Computed values

HSE06 hybrid DFT run on Al8Ga2P4Sb5As [#5] finished: cell volume per atom = 24.8 Å³/atom
GGA-PBEsol run on LaZnSi [P-6m2] finished: cell volume per atom = 21.8 Å³/atom
GGA-PBEsol run on Ti2NbGe2 [P4/mbm] finished: cell volume per atom = 15.8 Å³/atom
GGA-PBEsol run on W2TaTi [#44] finished: cell volume per atom = 16.2 Å³/atom
PET-OMAD-S (machine-learned potential) run on SnCuAuAg [#11] finished: cell volume per atom = 17.0 Å³/atom
SevenNet-0 (machine-learned potential) run on InRh3 [#194] finished: cell volume per atom = 15.7 Å³/atom
GGA-PBEsol run on CdIn2GeAs4 [I-42m] finished: cell volume per atom = 26.5 Å³/atom
MACE-MPA-0 (machine-learned potential) run on Au8W3Mo [#44] finished: cell volume per atom = 16.7 Å³/atom